With r2SCAN+D3(BJ), we obtain for a 2D form of ordered Hf0.75Ti0.25SSe (No. 8) (1 layer) an ionization energy of 6.02 eV.
Calculations on neutral Vac_Te (site 2 of 2) in a sheet of SiTe2 (silicon ditelluride) (24-atom cell) with PBEsol+D3(BJ) yield an ionization energy of 5.22 eV.